| compound | symmetry | case | method | result | expt. |
|---|---|---|---|---|---|
| monoclinic MoS3Se5W3 | Pm, No. 6 | - | hybrid DFT (HSE06) | theoretical largest energy gap near the Fermi level 1.402 eV; theoretical HOMO-LUMO gap 1.402 eV | - |
| orthorhombic ordered CdS0.25Te0.75 | Pmn21, No. 31 | As_Te (site 2 of 2), 8.33% As | rSCAN | theoretical largest energy gap near the Fermi level 1.078 eV; theoretical HOMO-LUMO gap 0.000 eV | - |
| delta-gallium(III) oxide | - | neutral V_Ga (site 1 of 2), 40-atom cell | DFT (PBEsol) | theoretical largest energy gap near the Fermi level 2.172 eV; theoretical HOMO-LUMO gap 0.096 eV | undoped Ga2O3 (β, C2/m): band gap = 4.6 eV |
| orthorhombic PbRb2Te2 | Ibam, No. 72 | neutral V_Pb, 30-atom cell | DD-PBE0 | theoretical largest energy gap near the Fermi level 1.441 eV; theoretical HOMO-LUMO gap 0.817 eV; net spin magnetic moment per cell 2 μ_B; largest single-site spin moment (m_max) 0.161 μ_B | - |